| Crystal | Symmetry | Case | Method | Remark | Result |
|---|---|---|---|---|---|
| Ge₅S₂Te₃ | Cm | neutral S monovacancy (site 1 of 2), 30-atom cell | DFT (PBEsol) | - | mean outward NN displacement Δr around the defect -0.107 Å; maximum host-atom displacement 0.349 Å |
| Pb₂CdS₂Se | P3m1 | neutral Se-on-Pb antisite (next to 6 S), 24-atom cell, from the pure elements | DFT (PBE) | doubtful: it includes the strain energy of another functional's geometry | energy of formation 2.11 eV |